Calculated properties

According to DFT-PBEsol, a neutral Sb vacancy in Ni2AuInSb (P3m1) (45-atom cell, from the pure elements) has a defect formation enthalpy ΔHf of 2.3 eV.
At the hybrid DFT (HSE06) level, a (001) film of Sc3GeS2 (about 11 Å thick ({110} on the underlying cubic axes)) shows a calculated band gap Eg of 0.0 eV.
According to DFT-PBEsol, the (110) surface of MgZrCo (Cmcm) (12.4 Å film) has a work function φ of 2.9 eV.
At the N12 level, a Cs₂SnCl₄Br₂(100) slab (I4/mmm) (film thickness 7.5 Å) (remark: doubtful: it includes the strain energy of another functional's geometry) shows a surface formation energy of 0.0 J/m².